| crystal | space group | case | method | remark | result |
|---|---|---|---|---|---|
| monoclinic hafnia | P2₁/c | Sn incorporated on the Hf sublattice next to Sr incorporated on the Hf sublattice, charge -1, spin 1/2, about C1 symmetry, nucleus: O with 3 Hf at 2.05 to 2.12 Å, 2.71 Å from the atom with the most spin | r2SCAN on HSE06 geometries | this charge is never the stable one; in a test radical the isotropic part was over 25% off the all-electron value | isotropic hyperfine parameter a for ¹⁷O -6.18 MHz; anisotropic part b of the ¹⁷O hyperfine interaction (A∥ = a_iso + 2b) -4.65 MHz |
| CoCl₂(101̄4) surface | - | reaction Co(N2H4)* + 2 Cl* → Co vacancy + CoCl2(N2H4)(g) at a top Co atom (originally bonded to 5 Cl), surface unit cell of 1.49 nm² | rev-vdW-DF2//r2SCAN+rVV10 | not checked against measurements | energy change on desorption of the etch product 2.05 eV |
| gaseous Co(OC6H5)Cp | - | - | PW6B95-D3(BJ)//ωB97X-D3(BJ) | a ground state's spin is unsure | quartet-to-doublet spin-state energy difference, E_doublet − E_quartet 24.9 kJ/mol |
| niobium disilicide | P6₂22 | Hf incorporated on the Si sublattice, element-rich limits at μi = μi(pure element) or where a vacancy formation energy reaches zero, other compounds neglected | optB86b-vdW on r2SCAN geometries | not checked against measurements | defect formation energy of dissolved Hf, Nb-rich chemical potentials, bulk Hf reference 0.79 eV; defect formation energy of dissolved Hf, Si-rich chemical potentials, bulk Hf reference 1.59 eV |
| OH-terminated α-cristobalite SiO₂(101) with 4.9 single Si-OH groups per nm² | - | band of the Si-O stretch of OH bonded to Si (mixed with the motion of the slab's own bonds; 3 modes per cell) at the reacting site after the step Ga-O-H* + HfCl4 → Ga-O-HfCl3* + HCl (earlier: GaMe3 binds at O-H and loses Me as CH4, then H2O replaces the grafted group's Me with OH, releasing CH4 (twice)), 1.6 nm² supercell | rev-vdW-DF2 | not checked against measurements; the product may have lower forms | absolute IR intensity A per cell (E-field perpendicular to the surface) 92 km/mol |
| amorphous Ga-Zn oxide (Ga:Zn = 5:1) | - | O atom (bonded to 2 Ga and 1 Zn; 2.91 Å from the defect) at an O vacancy (charge 0; the missing O was bonded to 2 Ga and 1 Zn; nearest metals Ga at 1.6 Å, Ga at 1.7 Å, Zn at 2.6 Å, Ga at 3.0 Å and Ga at 3.3 Å) | DFT (r2SCAN) | such values missed their lab check; a learned potential made the glass | ¹⁷O C_Q 5.99 MHz; asymmetry parameter of the nuclear quadrupole interaction 0.22 |
| O at a subsurface interstitial site of the Co/Si-terminated CoSi₂(110) surface | - | O areal density 1.2 nm⁻², energetically preferred site in the top 2.15 Å of the solid | BEEF-vdW on rescaled rev-vdW-DF2 geometries | the same calculation in rev-vdW-DF2 missed its lab check on pure metals | absorption energy (O referenced to gas-phase H₂O − H₂, negative = exothermic) 1.52 eV; energy relative to the O adatom 2.73 eV |
| (Ca, Ta) co-doped monoclinic Hf₀.₅Zr₀.₅O₂ (P21/c) with 6.25% Ca and 12.5% Ta on the cation sites | - | zero stress, one Hf₁₃Zr₁₃Ta₄Ca₂O₆₄ special quasirandom structure (SQS) | DFT (LDA) | not checked against measurements | calculated VBM–CBM gap (counting any defect levels) 3.53 eV |
| 4H-silicon carbide | - | Ga incorporated on the Si sublattice next to Mg incorporated on the Si sublattice, 4H polytype, charge -1, spin 1, on the hexagonal site of Si and the quasi-cubic site of Si, about C1 symmetry, nucleus: Ga with 4 C at 1.98 to 1.99 Å, part of the defect, 1.98 Å from the atom with the most spin | PBEsol on HSE06 geometries | the ground state is unsure | ⁶⁹Ga quadrupolar coupling constant CQ 6.38 MHz; Voronoi atomic spin population ρ 0.010 electrons |
| hexagonal La2O3 | P-3m1 | Y on La's site next to a vacancy of O, charge +1, spin 1/2, on the O site with 6 La at a mean 2.73 Å, about Cs symmetry, nucleus: La with 6 O at 2.30 to 2.72 Å, with the most spin, mean of 2 alike | PBEsol on HSE06 geometries | the isotropic part lacks core polarization | A_iso(¹³⁹La) 142 MHz; lanthanum-139 axial hyperfine parameter b (with A∥ = a + 2b) 21.5 MHz |
| CH₃* → CH₂* + H* on IrAl(110), Al/Ir termination, 7.8 CH₃ per nm² precoverage | - | 1.02 nm² surface supercell | r2SCAN+rVV10//rev-vdW-DF2 | the same calculation in rev-vdW-DF2 missed its lab check on clean surfaces' barriers | activation energy from the adsorbed reactant 0.65 eV; reverse reaction barrier with respect to separately adsorbed products 1.18 eV; change in apparent activation energy relative to the clean surface, both measured from the gas phase 1.17 eV |
| Co diffusion along the Σ13 (320)[001] symmetric tilt grain boundary in fcc Cu | - | - | DFT-PBEsol | the same calculation in r2SCAN missed its lab check | Co–V pair migration energy along [001] (Cu sites) 0.57 eV; energy barrier for Co interstitial or interstitialcy migration along [001] 1.00 eV |
| TiSi | Pnma | added Ga atom, having taken the site of one Si, which it pushed off | DFT (r2SCAN) | - | Ga Bader charge -0.64 e; μ(Ga) 0 Bohr magnetons; defect relaxation volume 20.3 Å^3; closest Ga-Si contact 2.35 Å; closest Ga-Ti contact 2.59 Å |
| beta-silicon nitride | - | Tc incorporated on the Si sublattice, charge -2, spin 1/2, about C1 symmetry, nucleus: Tc with 5 N at 1.96 to 2.45 Å, part of the defect and with the most spin | PBEsol on HSE06 geometries | not checked against measurements | eQV_zz/h for the technetium-99 nucleus 46.5 MHz |
| the gas-phase dissociative ionization e⁻ + Ge(OH)(OtBu) → Ge(OH) + OtBu⁺ (rearranged) + 2 e⁻ | - | - | CCSD(T)//ωB97X-D3(BJ) | not checked against measurements | 0 K thermochemical limit for the reaction 10.07 eV |
| gas-phase dissociative ionization e⁻ + GaF3(NHMe2) → GaF3⁺ + HNMe2 + 2 e⁻ | - | - | CCSD(T)//ωB97X-D3(BJ) | not checked against measurements | 0 K thermochemical limit for the reaction 16.09 eV |
| regular O atom (as a self-trapping site) near the interface of amorphous HfO2 on amorphous In3GaZn2O8 | - | at a depth of 1.3 Å in amorphous In₃GaZn₂O₈ from interface 1, with 1 Hf and 2 In nearest neighbors | hybrid DFT (HSE06) | one site in one model; the glass itself may hold the carrier; this method missed its lab check; includes rebonding | mass-weighted displacement ΔQ between charge states +2 and 0 8.9 amu^½ Å |
| gaseous Ti(CH2Ph)Cl3⁺ | - | doublet, cation of: (benzyl)trichlorotitanium | ωB97X-D3(BJ) | - | Ti partial atomic charge (Hirshfeld) 0.48 e; Hirshfeld charge on the benzyl ligand 0.66 e; per-atom Cl Hirshfeld charge -0.05 e; Ti Hirshfeld spin population 0.19; Hirshfeld spin population on the benzyl ligand 0.80; Hirshfeld spin population per Cl atom 0.01 |
| the aqueous cleavage of the B-O bond of B(OH)2-OSi(OH)3 (a cluster model of borosilicate glass) by OH⁻ | - | 2 further explicit waters, etchant at 1 mol/L, associative path | ωB97M-V/C-PCM//B3LYP-D4 | this method missed its lab check | free energy of the pre-reaction complex with respect to the isolated reactants at 25 °C -48.8 kJ/mol; free energy of the B–O bond-forming transition state TS1 relative to the isolated reactants at 25 °C 2.1 kJ/mol; free energy of intermediate 1 (adduct) at 25 °C with respect to the separated reactants 4.1 kJ/mol; ΔG(separated reactants → adduct Int2) at 25 °C -47.5 kJ/mol; TS3 free energy vs. free reactants (B-O bond rupture, 25 °C) 2.8 kJ/mol; relative Gibbs energy of the post-reaction complex (25 °C, separated reactants as zero) -41.8 kJ/mol |
| bilayer of WSSe (Se-W-S from the bottom) over WSSe (S-W-Se from the bottom) along the sliding path from AbA BcB to AbA CaC | - | anion sites in capitals, lowest plane first, at a biaxial strain of -2% | r2SCAN+rVV10 | not checked against measurements | sliding barrier per area ΔE/A 1.332 meV Å⁻²; maximum interlayer shear stress 366 MPa; 2D stiffness coefficient C11 of a single layer 168.5 N/m; 2D stiffness coefficient C12 of a single layer 33.7 N/m |
| Ga₂O₃ in the amorphous phase | - | O atom (bonded to 3 Ga; 3.31 Å from the defect) at an O vacancy holding one H (charge -1; as H on metal; the missing O was bonded to 3 Ga; nearest metals Ga at 1.6 Å, Ga at 1.9 Å, Ga at 2.1 Å, Ga at 3.2 Å and Ga at 3.4 Å) | DFT (r2SCAN) | not checked against measurements; a learned potential made the glass; metals trap two of the electrons; without the cell's charged background, about 0.2 eV higher per unit of positive charge; with the core hole its sign may differ | O 1s binding energy shift without final-state effects, relative to the O average in the defect-free film 0.45 eV; defect-induced initial-state shift in the O 1s binding energy of the same atom 0.00 eV |
| a-In–Ga–Zn–O with cation ratio In:Ga:Zn = 2:1:3 | - | Ga atom (bonded to 5 O; 2.99 Å from the defect) at an O vacancy (charge +2; the missing O was bonded to 2 In and 1 Zn; nearest metals In at 2.3 Å, In at 2.5 Å, Zn at 2.8 Å, Ga at 2.9 Å and Ga at 3.0 Å) | LAK on r2SCAN geometries | such values missed their lab check; a learned potential made the glass | ⁷¹Ga C_Q -14.1 MHz |
| Y-substituted wurtzite ZnO (cation-site fraction 4.17%) with compensating cation vacancies (cation-site fraction 2.08%) | - | stress-free, Zn₄₅Y₂O₄₈ SQS supercell, one configuration, monodomain | DFT-PBEsol | the same calculation in r2SCAN+rVV10 missed its lab check | d33 12.5 pm/V; d31 -5.9 pm/V; d15 -12.6 pm/V; film piezoelectric modulus d33,f under substrate clamping, along c 6.67 pm/V |
| Ru₂Al₃ | I4/mmm | vacancy-assisted Ge migration, initial configuration Ge on Ru site plus V(Ru), ground-state pair has Ge shifted to the Al site | PBEsol on r2SCAN geometries | the same calculation in r2SCAN missed its lab check; an upper bound | diffusion activation energy at constant vacancy concentration 2.65 eV |
| Ge–Si bond cleavage in Ge(SiH₃)(OH)₂-SiH₃ (a cluster model of SiGe) by OH⁻ in aqueous solution | - | associative attack at 1 molar etchant, with 4 more water molecules included explicitly | ωB97M-V/SMD//B3LYP-D4 | this method missed its lab check | relative Gibbs energy of the post-reaction complex (25 °C, separated reactants as zero) -19.9 kJ/mol |
| Mn substituting for Ti at the (131) twin boundary in C54 TiSi2 | - | substituting for Ti 0.4 Å from the boundary plane, one solute atom per 0.73 nm², with a the shortest axis and c the longest | DFT (r2SCAN) | not checked against measurements | impurity segregation energy with respect to a substitutional lattice site in bulk TiSi₂ (negative if bound) 0.05 eV |
| a-In–Ga–Zn–O with cation ratio In:Ga:Zn = 1:2:1 | - | O atom (bonded to 1 In and 2 Ga at 1.85 to 2.23 Å), defect-free, melt-quenched sample 6 | LAK on r2SCAN geometries | such values missed their lab check; a learned potential made the glass | ¹⁷O C_Q -3.55 MHz |
| the reaction Pt(Cp)* + O* → Pt* + cyclo[CH(O)CHCHCHCH]* on Pt(111) | - | - | optB88-vdW//rev-vdW-DF2 | this method puts whole depositions too far uphill | reaction energy relative to isolated adsorbed species, without coadsorbate interactions 0.30 eV |
| bare Ge(100), with buckled dimers (p(2×2)) | - | band of the Ge-N stretch of N bonded to two C and Ge (the higher in wavenumber of 2 such; one mode per cell) at the reacting site after the step Hf(NEtMe)4 → Hf(NEtMe)3* + NEtMe*, 1.3 nm² cell | rev-vdW-DF2 | the product may have lower forms | band position (harmonic approximation) 539 cm^-1 |
| sinoite (disilicon dinitride oxide) | - | antisite O on the N sublattice, net magnetization 0 μB (q = -1), 1 μB (q = -2), metastable geometry for q = -1 | DFT (r2SCAN) | one charge is never the lowest (negative U); such energies were too low in their lab check | E_opt (vertical), electron photoionization to the conduction band from charge -2 2.17 eV; photon energy of vertical emission on hole capture at charge -2, if radiative 3.46 eV |
| m-zirconium dioxide | - | vanadium incorporated on the Zr sublattice, charge 0, spin 1/2, about C1 symmetry, nucleus: Zr with 7 O at 2.04 to 2.29 Å, 3.15 Å from the atom with the most spin | r2SCAN on HSE06 geometries | not checked against measurements | quadrupolar coupling constant of ⁹¹Zr -23.4 MHz |
| the gas-phase ligand exchange Sn(N(CH3)2)4 + BH3 → SnH(N(CH3)2)3 + BH2N(CH3)2 | - | - | r2SCAN-D4//ωB97X-D3(BJ) | not checked against measurements | enthalpy change of the reaction at 298 K -169.9 kJ/mol |